RuSi₂ (Cmce) (temperature: 300) was studied in Boltzmann equation in r²SCAN, where its BTE-calculated mean phonon thermal conductivity κ_ph at 300 K using the r²SCAN functional equals 19.93 W m-1 K-1, its κ_lat along the lowest-conductivity axis (T = 300 K, BTE, r²SCAN) equals 18.79 W m-1 K-1, its ratio of maximum to minimum directional lattice thermal conductivity at 300 K from the Boltzmann transport equation with the r2SCAN functional equals 1.14, its mean relative spectral width of the phonon modes at 300 K from Boltzmann transport theory at the r²SCAN level equals 0.40 % and its ratio of coherence conductivity κ_c to total lattice thermal conductivity κ_L at 300 K (BTE with the r2SCAN functional) equals 2.00 %.
CuHgGaTe₃ (Cm) (temperature: 300) was studied in Boltzmann equation in r²SCAN+rVV10 (remark: without scattering by electrons), where its BTE-calculated mean phonon thermal conductivity κ_ph at 300 K using the r²SCAN functional equals 2.19 W m-1 K-1, its κ_lat along the lowest-conductivity axis (T = 300 K, BTE, r²SCAN) equals 1.83 W m-1 K-1 and its ratio of maximum to minimum directional lattice thermal conductivity at 300 K from the Boltzmann transport equation with the r2SCAN functional equals 1.49.
Within Boltzmann equation in r²SCAN, KCdAs (P4/nmm) (temperature: 300) is found to have a BTE-calculated mean phonon thermal conductivity κ_ph at 300 K using the r²SCAN functional of 1.75 W m-1 K-1, a κ_lat along the lowest-conductivity axis (T = 300 K, BTE, r²SCAN) of 0.99 W m-1 K-1, a ratio of maximum to minimum directional lattice thermal conductivity at 300 K from the Boltzmann transport equation with the r2SCAN functional of 2.15, a mean relative spectral width of the phonon modes at 300 K from Boltzmann transport theory at the r²SCAN level of 3.04 % and a ratio of coherence conductivity κ_c to total lattice thermal conductivity κ_L at 300 K (BTE with the r2SCAN functional) of 5.28 %.
AgCuZrTe3 (C2/m) (temperature: 300) was studied in Boltzmann equation in r²SCAN+rVV10, where its BTE-calculated mean phonon thermal conductivity κ_ph at 300 K using the r²SCAN functional equals 1.30 W m-1 K-1, its κ_lat along the lowest-conductivity axis (T = 300 K, BTE, r²SCAN) equals 0.79 W m-1 K-1, its ratio of maximum to minimum directional lattice thermal conductivity at 300 K from the Boltzmann transport equation with the r2SCAN functional equals 2.15, its mean relative spectral width of the phonon modes at 300 K from Boltzmann transport theory at the r²SCAN level equals 3.90 % and its ratio of coherence conductivity κ_c to total lattice thermal conductivity κ_L at 300 K (BTE with the r2SCAN functional) equals 9.00 %.